Compound  System  Method  Bader charge of B (ground state) [e]  Change in the Bader charge of B (from the perfect crystal) [e]
h-BN  O_N-H_i complex, at the measured lattice, charge 0, atom: B with 1 H at 1.19 Å, 2 N at 1.49 Å and 1 O at 1.72 Å, 1.2 Å from the defect  r²SCAN  2.14  -0.08